Calculated properties

SnGaIr₂Fe₄ [No. 115] / DFT-HSE06 / formation energy: -0.3 eV per atom
Pd₂LaIn [No. 166] / DFT-r2SCAN / formation energy: -0.8 eV per atom
Si₃GeS₈ [No. 121] / rev-vdW-DF2 / formation energy: -0.6 eV per atom
CsVAs2S7 [C2] / MACE-MPA-0 (machine-learned potential) (remark: doubtful: it relaxed to a cell whose proportions differ from the given one's by over 8%) / formation energy: -0.4 eV per atom
In₂MgSeSTe₂ [No. 1], P1 order with 50% unlike pairs / r2SCAN+SOC (remark: doubtful: it includes the strain energy of another functional's geometry) / formation energy: -0.8 eV per atom
Pt2Cu3Ag2 [R3m] / DFT-r2SCAN / formation energy: 0.0 eV per atom
SnPd₂ [No. 194] / AM05 / formation energy: -0.6 eV per atom
K4Ca4AsP3 [P-1] / PET-OMat-S (machine-learned potential) / formation energy: -0.8 eV per atom
Pt5Al [Cmmm] / MS-B86bl (remark: doubtful: it includes the strain energy of another functional's geometry) / formation energy: -0.5 eV per atom
Cu₂YBaSi₂ [No. 164] / DFT-HSE06 (remark: doubtful: it includes the strain energy of another functional's geometry) / formation energy: -0.5 eV per atom
W₃Hf₂Ta₃ [No. 71] / optB86b-vdW (remark: doubtful: it includes the strain energy of another functional's geometry) / formation energy: 0.0 eV per atom
Hg₂ZnSSe₂ [No. 156] / DFT-HSE06 (remark: doubtful: it includes the strain energy of another functional's geometry) / formation energy: -0.2 eV per atom
KLaSSe [R3m] / RPA@r2SCAN (remark: doubtful: it includes the strain energy of another functional's geometry) / formation energy: -2.1 eV per atom
MoTiSiC₃ [No. 156] / DFT-r2SCAN / formation energy: 0.0 eV per atom
Al₃Cu₂Ce [No. 191] / SevenNet-0 (machine-learned potential) / formation energy: -0.4 eV per atom
GaFeO₄ [No. 109] / DFT-HSE06 / formation energy: -1.2 eV per atom